{"formula": "BaInOSr2", "sg": "P4/mmm, #123", "xc": "SevenNet-0 (machine-learned potential)", "bulk modulus [GPa]": 46}
{"formula": "SrTe2O6", "sg": "R3", "xc": "rVV10", "bulk modulus [GPa]": 41}
{"formula": "ordered Ge0.75Sn0.25O2", "sg": "Pmmm, #47", "xc": "PBEsol", "bulk modulus [GPa]": 217}
{"formula": "BaCaS2", "sg": "R-3m", "xc": "PBEsol", "bulk modulus [GPa]": 53}